Simulation summary

crystal; case; theory; remark; result
hydroxylated monoclinic HfO2(-111), with 2.3 terminal OH and 2.3 bridging OH per nm²; "Cl atom (bonded to P, and to Hf of the surface; one of 2 alike) of intact adsorbed PCl3, coverage 0.76 per nm²"; r²SCAN on r²SCAN+rVV10 geometries; at best metastable, as a reacted form is lower; "initial-state Bader charge of Cl (no core hole) -0.50 e; Bader charge on Cl in the core-hole state, including the charge of the hole 0.09 e; increase in the adsorbate's Bader electron population with the core hole (an overestimate of the charge transfer) 0.17; range of initial-state Cl 2p3/2 core-level shifts among like atoms (max − min) 0.07 eV"
bare Cu(111); Cl atom (bonded to 3 Cu of the surface) of the adsorbed product of the step BCl3 → BCl2* + Cl*, coverage 1.14 per nm²; r²SCAN on r²SCAN+rVV10 geometries; the product may have lower forms; "initial-state Bader charge of Cl (no core hole) -0.54 e; Bader charge on Cl in the core-hole state, including the charge of the hole -0.03 e; increase in the adsorbate's Bader electron population with the core hole (an overestimate of the charge transfer) 0.55"